DFT results

Calculations on RuAs4 in P-1, #2 with r²SCAN yield a V/N of 19.1 Å³ per atom.
With HSE06, we obtain for CeTcPO in P4/nmm, #129 a size of the largest magnetic moment inside any cerium atomic sphere of 0.84 μ_B and a size of the largest magnetic moment inside any technetium atomic sphere of 0.53 μ_B.
With r2SCAN+rVV10 shifted to the HSE06 gap, we obtain for Rb2ThBr4Cl2 in C2/m, #12 a static index of refraction (electronic only) of 1.76, an electronic part of the relative permittivity (εel) of 3.11, an index of refraction at 589 nm of 1.80, a Δn(λ → ∞) of 0.036, a double refraction for 589 nm light of 0.041 and an Abbe number (νd) of 33.
With r²SCAN, we obtain for SrNiAs in P63/mmc, #194 a bulk modulus B0 of 75 GPa.
With r²SCAN, we obtain for Ti2Pd8Au in C2/m, #12 a ΔHf of -0.46 eV atom⁻¹.
With r2SCAN+U, we obtain for NiMnSbO6 in P-31c, #163 a ρλ along the worst axis of 43.3 ×10⁻¹⁶ Ω m² and a spin polarization of the current of 100 %.
With r²SCAN, we obtain for AcAg2 in P6/mmm a ΔHf of -0.32 eV atom⁻¹.
With r2SCAN+U, we obtain for CrRhO4 in Cmmm, #65 a total magnetic moment per atom of 0.18 μB/atom.
Calculations on Sc5Sb in P-62m, #189 with r²SCAN yield a Fermi-level density of states of 0.77 per eV per atom.
Calculations on Ca3SbN in P63/mmc, #194 with r²SCAN yield a Ca–N nearest-neighbor distance of 2.34 angstrom and a Ca–Sb nearest-neighbor distance of 3.42 angstrom.
Calculations on Ba2Ag2ZnO2Se2 in I4/mmm, #139 with r²SCAN yield a ΔHf of -1.59 eV atom⁻¹.
Calculations on Sc3S2 in R-3m, #166 with r²SCAN yield a bulk modulus of elasticity of 87.1 GPa.